Computed values

Compound  Symmetry  Theory  Result
NaLaFeO₄  I4mm  DFT-r2SCAN  average spin moment per Fe atom including induced moments 3.81 Bohr magnetons
TaNi₄Pd  F4̄3m  DFT-r2SCAN  average spin moment per Ni atom including induced moments 0.19 Bohr magnetons